When gaseous EtPO3H2 (name: ethylphosphonic acid) is calculated with G0W0@ωB97X-D3(BJ)//ωB97X-D3(BJ), the binding energy of the occupied level numbered 7 from the HOMO, degenerate sets counted once is 13.8 eV, the binding energy of the occupied level numbered 8 from the HOMO, degenerate sets counted once is 14.5 eV, the binding energy of the occupied level numbered 9 from the HOMO, degenerate sets counted once is 15.4 eV, the binding energy of the occupied level numbered 10 from the HOMO, degenerate sets counted once is 15.9 eV, the binding energy of the occupied level numbered 11 from the HOMO, degenerate sets counted once is 16.2 eV and the binding energy of the occupied level numbered 12 from the HOMO, degenerate sets counted once is 16.7 eV.
When gaseous PH2(NMe2) (name: (dimethylamino)phosphine) is calculated with G0W0@ωB97X-D3(BJ)//ωB97X-D3(BJ), the binding energy of the occupied level numbered 7 from the HOMO, degenerate sets counted once is 15.6 eV, the binding energy of the occupied level numbered 8 from the HOMO, degenerate sets counted once is 16.0 eV and the binding energy of the occupied level numbered 9 from the HOMO, degenerate sets counted once is 19.2 eV.
When gaseous CH2ClI (name: chloroiodomethane) is calculated with G0W0@ωB97X-D3(BJ)//ωB97X-D3(BJ) (remark: not checked against measurements), the binding energy of the occupied level numbered 7 from the HOMO, degenerate sets counted once is 20.6 eV, the binding energy of the occupied level numbered 8 from the HOMO, degenerate sets counted once is 23.1 eV and the binding energy of the occupied level numbered 9 from the HOMO, degenerate sets counted once is 27.0 eV.
We ran G0W0@ωB97X-D3(BJ)//ωB97X-D3(BJ) on gaseous Ta(GeH3)Cl4 (name: tetrachloro(germyl)tantalum) (remark: not checked against measurements) and found that its binding energy of the occupied level numbered 7 from the HOMO, degenerate sets counted once is 12.4 eV, its binding energy of the occupied level numbered 8 from the HOMO, degenerate sets counted once is 13.0 eV, its binding energy of the occupied level numbered 9 from the HOMO, degenerate sets counted once is 13.1 eV, its binding energy of the occupied level numbered 10 from the HOMO, degenerate sets counted once is 13.6 eV, its binding energy of the occupied level numbered 11 from the HOMO, degenerate sets counted once is 13.8 eV and its binding energy of the occupied level numbered 12 from the HOMO, degenerate sets counted once is 13.9 eV.